Simulation summary

Compound & Symmetry & Method & Remark & Mixing energy relative to AgGe$_2$P$_3$ and AgGe$_2$As$_3$ in the Cc structure [meV per atom] \\
\hline
Ag$_2$Ge$_4$As$_3$P$_3$ & P1, #1 & MS0 & doubtful: it includes the strain energy of another functional's geometry & 17.55 \\